DFT results

According to DFT-r2SCAN, lithium indium tungsten oxide (LiInW2O8) (C2/c, No. 15) has an enthalpy of formation of -2.29 eV per atom. At the DFT-r2SCAN level, PaPt3 intermetallic (P6_3/mmc, No. 194) shows an enthalpy of formation of -1.09 eV per atom. At the DFT-r2SCAN level, Tl2PbS2 (P-3m1) shows an enthalpy of formation of -0.53 eV per atom. At the r²SCAN0 level, zinc beryllium telluride (Zn3BeTe4) (P-43m, No. 215) shows an enthalpy of formation of -0.65 eV per atom.